Calculated properties

[r²SCAN-D4//ωB97X-D3(BJ)] gas-phase dissociative ionization e⁻ + Si(OH)(OEt) → Si(OEt) + OH⁺ + 2 e⁻ (remark: not checked against measurements): thermodynamic energy threshold E_thr at 0 K = 18.15 eV